## Si0.875N0.125:H glass (12 at.% H, density 2.251 g/cm³)
r²SCAN+rVV10 results
remark: a learned potential made the glass; this method failed its lab check; its conductivities tend to be low
Allen-Feldman thermal conductivity (600 K): 0.727 W/(m K)

## Al-Si-Y-O-N glass (cation ratio Al:Si:Y = 36:34:30, N/(N+O) = 0.11)
r²SCAN+rVV10 results
remark: a learned potential made the glass; this method failed its lab check; its conductivities tend to be low
Allen-Feldman thermal conductivity (600 K): 1.03 W/(m K)

## Si–As–Sb–Se glass (12 at.% Si, 17 at.% As, 27 at.% Sb and 44 at.% Se)
r²SCAN+rVV10 results
remark: a learned potential made the glass; this method failed its lab check; its conductivities tend to be low
Allen-Feldman thermal conductivity (100 K): 0.127 W/(m K)
Allen-Feldman thermal conductivity (150 K): 0.134 W/(m K)
Allen-Feldman thermal conductivity (200 K): 0.138 W/(m K)
Allen-Feldman thermal conductivity (250 K): 0.139 W/(m K)
Allen-Feldman thermal conductivity (400 K): 0.141 W/(m K)
Allen-Feldman thermal conductivity (500 K): 0.142 W/(m K)

## HfAlSiOx glass (Hf:Al:Si = 39:34:27)
r²SCAN+rVV10 results
remark: a learned potential made the glass; this method failed its lab check; its conductivities tend to be low
Allen-Feldman thermal conductivity (600 K): 0.947 W/(m K)

## C:H glass (42 at.% H, density 1.944 g/cm³)
r²SCAN+rVV10 results
remark: a learned potential made the glass; the glass is under strong stress; this method failed its lab check; its conductivities tend to be low
Allen-Feldman thermal conductivity (100 K): 0.383 W/(m K)
Allen-Feldman thermal conductivity (150 K): 0.612 W/(m K)
Allen-Feldman thermal conductivity (200 K): 0.812 W/(m K)
Allen-Feldman thermal conductivity (250 K): 0.980 W/(m K)
Allen-Feldman thermal conductivity (400 K): 1.33 W/(m K)
Allen-Feldman thermal conductivity (500 K): 1.48 W/(m K)

## Sn-In-O glass (cation ratio Sn:In = 61:39)
r²SCAN+rVV10 results
remark: a learned potential made the glass; this method failed its lab check; its conductivities tend to be low
Allen-Feldman thermal conductivity (100 K): 0.442 W/(m K)
Allen-Feldman thermal conductivity (150 K): 0.587 W/(m K)
Allen-Feldman thermal conductivity (200 K): 0.688 W/(m K)
Allen-Feldman thermal conductivity (250 K): 0.759 W/(m K)
Allen-Feldman thermal conductivity (400 K): 0.869 W/(m K)
Allen-Feldman thermal conductivity (500 K): 0.903 W/(m K)

## B–C–N glass (55 at.% B, 33 at.% C and 12 at.% N, density 3.109 g/cm³)
r²SCAN+rVV10 results
remark: a learned potential made the glass; the glass is under strong stress; this method failed its lab check; its conductivities tend to be low
Allen-Feldman thermal conductivity (600 K): 3.17 W/(m K)

## C:H glass (33 at.% H, density 2.654 g/cm³)
r²SCAN+rVV10 results
remark: a learned potential made the glass; the glass is under strong stress; this method failed its lab check; its conductivities tend to be low
Allen-Feldman thermal conductivity (100 K): 0.425 W/(m K)
Allen-Feldman thermal conductivity (150 K): 0.792 W/(m K)
Allen-Feldman thermal conductivity (200 K): 1.16 W/(m K)
Allen-Feldman thermal conductivity (250 K): 1.49 W/(m K)
Allen-Feldman thermal conductivity (400 K): 2.23 W/(m K)
Allen-Feldman thermal conductivity (500 K): 2.54 W/(m K)